BEEF-vdW on rev-vdW-DF2 geometries run on adsorbate-free GaN(10-10), ordered monolayer of the amine C12H27N (R-NH2 → RNH2*, R = dodecyl), 4.06 molecules per nm², 2 per cell (remark: not checked against measurements; protons moved, so the layer isn't quite the equation's product) finished: reaction energy per molecule (from the uncoated surface and the gas, negative if favourable) = -2.28 eV
GGA-PBEsol run on cubic Y2O3 (Ia-3), interstitial Ni, in the lowest form on its migration path (remark: the supercell may bias an open shell's anisotropy; not checked against measurements) finished: lowest principal value of the elastic dipole (positive if it expands the crystal) (charge +2, Fermi level at the valence band top) = 2.8 eV, middle principal value of the elastic dipole (positive if it expands the crystal) (charge +2, Fermi level at the valence band top) = 2.8 eV, highest principal value of the elastic dipole (positive if it expands the crystal) (charge +2, Fermi level at the valence band top) = 9.4 eV
r2SCAN ΔSCF run on amorphous In-Ga-O with In:Ga = 3:1, In atom (with a share of the trapped electrons; neighbours O at 2.13, 2.20, 2.22 and 2.37 Å; nearest metal In at 2.88 Å; 4.44 Å from the defect) at interstitial H (charge -1; as a hydroxyl; nearest metals In at 2.5 Å, Ga at 2.7 Å, In at 2.8 Å, In at 2.8 Å and In at 3.1 Å) (remark: not checked against measurements; a learned potential made the glass; metals trap two of the electrons, and in HSE06 such forms are almost never as stable as charge +1; without the cell's charged background, about 0.2 eV higher per unit of positive charge) finished: core-level In 3d binding-energy shift (relative to its element's mean in the defect-free film) = -0.60 eV
r2SCAN meta-GGA run on amorphous phase of In-Ga-Zn-O with 1:1:4 cation stoichiometry, O atom (bonded to 2 In and 2 Zn; 2.56 Å from the defect) at an O vacancy holding one H (charge -1; as H on metal; the missing O was bonded to 1 In and 2 Zn; nearest metals Zn at 1.6 Å, Zn at 1.8 Å, In at 1.8 Å, Zn at 2.8 Å and In at 2.9 Å) (remark: such values missed their lab check; a learned potential made the glass; metals trap two of the electrons, and in HSE06 such forms are almost never as stable as charge +1) finished: quadrupole coupling C_Q of ¹⁷O = -1.76 MHz, field-gradient asymmetry η = 0.15
GGA-PBEsol run on Pt_5 on θ-TaN(0001) terminated by 1 ML NH at the next N sites, lowest heaped or upright form (remark: an idealized termination) finished: shortest Pt-Pt distance within the cluster = 2.43 Å, shortest distance to a surface N atom = 2.12 Å, net Bader charge on the cluster = -0.06 e, net Hirshfeld spin moment on the cluster = 0.9 μB, adhesion energy against the free cluster frozen in this shape (positive if bound) = 4.16 eV
r2SCAN meta-GGA run on amorphous In-Ga-O with In:Ga = 1:1, O atom (bonded to 2 In and 1 Ga; 3.66 Å from the defect) at an O vacancy (charge +2; the missing O was bonded to 1 In and 2 Ga; nearest metals Ga at 2.2 Å, Ga at 2.3 Å, In at 2.5 Å, Ga at 2.8 Å and Ga at 3.6 Å) (remark: such values missed their lab check; a learned potential made the glass) finished: quadrupole coupling C_Q of ¹⁷O = 4.79 MHz, field-gradient asymmetry η = 0.60
r2SCAN meta-GGA run on amorphous In-Ga-O with In:Ga = 1:5, O atom (bonded to 2 In and 1 Ga; 2.74 Å from the defect) at interstitial H (charge -1; as a hydroxyl; nearest metals Ga at 2.4 Å, Ga at 2.5 Å, In at 2.6 Å, Ga at 3.0 Å and Ga at 3.1 Å) (remark: not checked against measurements; a learned potential made the glass; metals trap two of the electrons, and in HSE06 such forms are almost never as stable as charge +1; without the cell's charged background, about 0.2 eV higher per unit of positive charge; with the core hole its sign may differ) finished: initial-state O 1s binding-energy shift (relative to its element's mean in the defect-free film) = -0.14 eV, initial-state O 1s binding-energy shift (relative to the same atom without the defect) = -0.13 eV
r2SCAN+rVV10 run on Be:ZrO2 in the antipolar Pbca phase, 3.12 cation% Be, with compensating V_O on 1.56% of O sites, clamped to the polar phase's (111) plane at +2% biaxial strain, in its own lowest orientation, one quasi-random Zr31BeO63 cell finished: effective coordination number of Be = 3.0, mean bond length of Be = 1.580 Å, effective coordination number of Zr = 6.7, mean bond length of Zr = 2.160 Å, effective coordination number of O = 3.3, mean bond length of O = 2.129 Å
r2SCAN+rVV10 run on Ge dangling bond with two Ge and one Si back-bond near the SiO2/Si0.25Ge0.75(001) interface, the Si0.25Ge0.75 relaxed, 0.5 Å into the Si0.25Ge0.75 from interface 2, total charge 0, reaction: Ge• + H2O → Ge-OH + H (remark: one path at one site in one model; the released atom ends up bonded, not free; an end point may not be fully relaxed; more than one step, with one saddle converged; not checked against measurements) finished: energy of the transition state relative to the neutral dangling bond alone and H2O in the gas = 1.36 eV
HSE06 hybrid DFT run on C (Fd-3m), Na on C's site, charge -1, spin 1, about C2v symmetry, nucleus: C with 4 C at 1.52 to 1.54 Å, 3.65 Å from the atom with the most spin, mean of 6 alike finished: isotropic ¹³C hyperfine coupling a = 5.00 MHz, axial ¹³C hyperfine coupling b (A∥ = a + 2b) = 0.85 MHz, net spin on the atom (in its Voronoi cell) = 0.011 electrons, net s spin on the atom (in its PAW sphere) = 0.002 electrons, net p spin on the atom (in its PAW sphere) = 0.007 electrons
r2SCAN ΔSCF run on monoclinic HfO2(001) film with Ti3AlC(001) top and bottom electrodes, Al atom (bonded to 8 Ti at 2.65 to 2.81 Å and 1 Y at 3.41 Å; bonded to the added Y; 0.3 Å into the electrode from the electrode's outer plane) at Y on Hf's site (2.9 Å into the monoclinic HfO2(001) from the electrode's outer plane) in a stack (remark: atoms' shifts narrowly missed their lab check; one small model of the interface; the stack's own moments are left out; the frozen core made Al's shifts 12% off in test molecules) finished: core-level Al 2p binding-energy shift (relative to the same atom without the defect) = -0.08 eV
r2SCAN meta-GGA run on niobium mononitride (P-6m2), Ir impurity, rich limits set by the pure elements or spontaneous vacancies, ignoring other compounds (remark: not checked against measurements) finished: equilibrium activation energy of diffusion as an interstitial, from its most stable site (Nb-rich) = 8.50 eV, equilibrium activation energy of diffusion as an interstitial, from its most stable site (N-rich) = 11.16 eV